According to r2SCAN ΔSCF on r2SCAN+rVV10 geometries, a surface Hf atom (bonded to 4 O and 2 F; 1.1 Å below the surface's top heavy atom; one of 4 alike) of fluorinated m-HfO$_{2}$(001) with 7.6 bridging F/nm² (remark: its lab check passed, but had no case like this; one of several forms of this termination; the surface is metastable, as it has a lower form; its calibration, in a metal, may not carry over; less sure for a transition metal in a compound) has a Hf 4f7/2 BE (vs. E$_{vac}$, one-point calibration to experiment) of 22.73 eV.